r²SCAN+rVV10 gives the reaction MoF6 → MoF4* + F* + F* at a full inhibitor layer of pyridine (bound by pyridine → C5H4N* + ½ H2; 4.6 per nm²), less one molecule per cell, on pristine Mo(110) (1.54 nm² supercell) (remark: an unconfirmed saddle; the inhibitors move aside, over an unknown barrier) a Bader charge of the reacting F atom at the transition state of -0.76 e.

transition-state theory on rev-vdW-DF2//r²SCAN+rVV10 gives dichlorodimethylsilane adsorbed on pristine Cu(111) (0.88 nm² supercell) (remark: this method missed its lab check on desorption) a log10 of the rate constant of molecular desorption in s⁻¹ (150 °C) of 12.4.

r²SCAN+rVV10 predicts that the reaction MoO2Cl2 → MoO2Cl* + Cl* at a full inhibitor layer of butanethiol (bound by BuSH + OH* → C4H9S* + H2O; 5.8 per nm²), less one molecule per cell, on (0001) facet of hexagonal La2O3 bearing 10.0 hydroxyl (OH) groups per square nanometer (1.20 nm² supercell) (remark: not checked against measurements; in the adsorbed product the ligand only bridges to the surface; the slab has a lower form; the surface has many forms, and lower ones may exist) has a reaction energy (from the separated reactants to the adsorbed products) of -0.72 eV.

optB88-vdW//r²SCAN+rVV10 predicts that the reaction Ru(EtCp)2 → C14H17Ru* + H* (by C-H scission; Ru(EtCp)2 = bis(ethylcyclopentadienyl)ruthenium) at a full inhibitor layer of benzenethiol (bound by PhSH → C6H5S* + ½ H2; 1.9 per nm²), less one molecule per cell, on pristine Ru(0001) (1.57 nm² supercell) (remark: not checked against measurements; the inhibitors move aside, over an unknown barrier) has a reaction energy (from the separated reactants to the adsorbed products) of -1.81 eV.

transition-state theory on r²SCAN+rVV10 gives the reaction Ru(cymene)(chd·H)* + H2 → Ru(chd·H)(H2)* + cymene (with the co-reactant's H-H bond parted) on non-crystalline HfO2 (OH coverage 6.7 nm⁻²) carrying the adduct of O-H* + Ru(cymene)(chd) → O-Ru(cymene)(chd·H)* (surface cell area 1.19 nm², p = 10 Pa) (remark: not checked against measurements; a lower path may exist; a structure isn't fully relaxed; crowded by its periodic images; one patch of a glass that a learned potential made; the saddle may be that of another motion; with estimated vibrations) a log10 of the prefactor of the reaction from the adsorbed state in s⁻¹ (250 °C) of 12.6 and a log10 of the rate constant of the reaction from the adsorbed state in s⁻¹ (250 °C) of -0.5.

ωB97M-V//r²SCAN+rVV10 gives bis(cyclopentadienyl)ruthenium adsorbed on a-SiO2 in the dried state (surface concentration of free OH: 1.4/nm²) with Si sites that are strained and exposed (1.45 nm² supercell) (remark: not checked against measurements; one patch of a glass that a learned potential made; the slab has a lower form) a molecular adsorption energy (negative if bound) of -0.85 eV.

optB88-vdW//r²SCAN+rVV10 gives the reaction Ge-H* + SiCl4 → Ge-SiCl3* + HCl on dimerized Ge(100)-(2×1) surface saturated with one H atom per dimer atom (1.28 nm² supercell) (remark: r2SCAN+rVV10 missed its lab check on barriers) an activation barrier (from the adsorbed state) of 1.59 eV and a transition-state energy (relative to the separated reactants) of 1.17 eV.

r²SCAN+rVV10 predicts that tricarbonyl(trimethylenemethane)ruthenium adsorbed on a full inhibitor layer of butanethiol (bound by BuSH → C4H9S* + ½ H2; 6.1 per nm²) on pristine W(110) (1.48 nm² supercell) (remark: not checked against measurements) has a molecular adsorption energy (negative if bound) of -0.33 eV.

rev-vdW-DF2//r²SCAN+rVV10 predicts that the reaction [C6H6N]* + Mo(MeCp)(CO)2(NO) → [C6H6N]Mo(MeCp)(CO)(NO)* + CO (Mo(MeCp)(CO)2(NO) = dicarbonyl(methylcyclopentadienyl)(nitrosyl)molybdenum) at a full inhibitor layer of aniline (bound by aniline → C6H6N* + ½ H2; 4.5 per nm²), less one molecule per cell, on bare TiN(100) (1.78 nm² cell) (remark: not checked against measurements; from a constrained structure, not a true saddle; its electronic state is in doubt) has an activation barrier (from the adsorbed state) of 1.84 eV.

transition-state theory on HSE06-D3(BJ)//r²SCAN+rVV10 gives the reaction RuCp2 → Ru(C5H5)* + C5H5* (opening one of the surface's Si-Si bonds; RuCp2 = bis(cyclopentadienyl)ruthenium) on Si(110), with one H on each top Si atom (1.25 nm² cell, gas at 10 Pa) (remark: r2SCAN+rVV10 missed its lab check on sticking probabilities; from a constrained structure, not a true saddle; with estimated vibrations) a log10 of the rate constant of the reaction from the adsorbed state in s⁻¹ (250 °C) of -18.7.

transition-state theory on optB88-vdW//r²SCAN+rVV10 (no better than guessing on published processes) predicts that the initial uptake of RuO4 with no inhibitor on bare Ru(0001) versus β-Si3N4(0001) with 6.0 Cl and 6.0 NH per nm² (10 Pa precursor partial pressure) (remark: r2SCAN+rVV10 missed its lab check on sticking probabilities; first steps on ideal surfaces, not a film's selectivity; the limits are for a further step that takes 1 s or no time; this approach missed its lab check on selectivity; uptake on Ru(0001) may be too high; uptake on chlorinated Si3N4 may be too low) has a lower limit of log10 of the uptake rate on Ru(0001) over that on chlorinated Si3N4 (350 °C) of 15.5 and a upper limit of log10 of the uptake rate on Ru(0001) over that on chlorinated Si3N4 (350 °C) of 17.2.

r²SCAN+rVV10 gives the reaction Ru(EtCp)2 → C14H17Ru* + H* (by C-H scission, on the surface's metal atoms; Ru(EtCp)2 = bis(ethylcyclopentadienyl)ruthenium) at a full inhibitor layer of aniline (bound by aniline + OH* → C6H6N* + H2O; 3.8 per nm²), less one molecule per cell, on native-oxide model for ruthenium consisting of a disordered RuO2 layer on Ru(0001) with 3.8 OH per square nanometre (1.57 nm² supercell) (remark: not checked against measurements; its electronic state is in doubt; one patch of a glass that a learned potential made; other bonds change too; the inhibitors move aside, over an unknown barrier) a transition-state energy (relative to the separated reactants) of -0.20 eV, an activation barrier (from the adsorbed state) of 1.08 eV, a shift of the transition-state energy by the inhibitor (inhibited less uninhibited surface, each at its best site) of 0.22 eV and a reaction energy (from the separated reactants to the adsorbed products) of -0.73 eV.